## WMoN2 [P-3m1], +1.5% uniaxial strain along [0001]
PBE results
lattice parameter a: 2.846 Å
unit-cell parameter c: 5.838 Å
ρ: 12.48 g cm⁻³
average nearest-neighbor distance ⟨d_NN⟩: 2.195 Å
shortest center-to-vertex distance in the Mo coordination polyhedron: 2.203 Å
longest Mo–X distance (X = first-shell neighbor): 2.203 Å

## Ga2PSb [P3m1]
r2SCAN results
remark: doubtful: it includes the strain energy of another functional's geometry
enthalpy of formation: -0.28 eV per atom

## CoCu [P4/mmm]
PET-OMat-S (machine-learned potential) results
relative energy vs. R-3m ordering: 35.84 meV atom⁻¹

## Mg2AsI [R3m, rhombohedral], [11-20] axis strained uniaxially by -1.5%
SCAN results
E_strain: 0.999 meV atom⁻¹
applied uniaxial stress (σ > 0 for tension): -0.665 GPa

## B2 NiMn [Pm-3m, cubic], at 20 GPa
rSCAN results
density of states N(E) averaged over approximately E_F ± 0.2 eV: 0.540 states/eV per atom
mean Fermi velocity ⟨v_F⟩: 4.378 10⁵ m/s
spin polarization near the Fermi level: -48.53 %
largest local magnetic moment (spin contribution): 3.624 μ_B

## LiPdAl2 [Fm-3m, cubic]
PBEsol results
density of states N(E) averaged over approximately E_F ± 0.2 eV: 0.223 states/eV per atom
mean Fermi velocity ⟨v_F⟩: 10.72 10⁵ m/s

## Co4Ni3Cu [Pmmm, orthorhombic], at 4 GPa
LDA results
lattice parameter a: 3.383 Å
b lattice parameter: 3.492 Å
unit-cell parameter c: 6.769 Å
ρ: 9.870 g cm⁻³
average nearest-neighbor distance ⟨d_NN⟩: 2.385 Å
shortest center-to-vertex distance in the Cu coordination polyhedron: 2.413 Å

## LiVNI [P-6m2, hexagonal]
PBE+D3(BJ) results
remark: doubtful
computed electronic band gap: 0.00 eV